First-principles data

fluorine-passivated α-Al2O3(0001) with 10.2 fluorine atoms per nm², ligand transfer F* + SiHCl(CH3)2 → Cl* + SiHF(CH3)2, which hands Cl to a top Al atom (originally bonded to 2 O and 2 F), in-plane supercell area: 1.37 nm2 / RPBE//r²SCAN+rVV10 (remark: not checked against measurements; the starting site has a lower form) / adsorption energy E_ads prior to reaction, with negative values for exothermic adsorption: 0.14 eV / E_rxn, isolated reactants to isolated products: -0.08 eV / energy of the adsorbed products relative to the separated reactants, before desorption: 0.20 eV / desorption energy of the product molecule: -0.28 eV
H-terminated Si(001)-(2×1) under −1.5% in-plane strain, reaction Ge2H6(g) + H* → GeH3* + GeH4(g) (exchange with a surface group; the molecule's Ge atom gives one of its own H atoms to the leaving group, and takes the surface's) at a surface Si atom, 2.29 nm² simulation cell / RPBE//r²SCAN+rVV10 (remark: not checked against measurements) / E_ads of the unreacted molecule (negative = bound): 0.40 eV / energy of reaction between isolated reactants and isolated products: 0.05 eV / E(adsorbed products) − E(separated reactants), before desorption: 0.17 eV / desorption energy E_des (gaseous product): -0.12 eV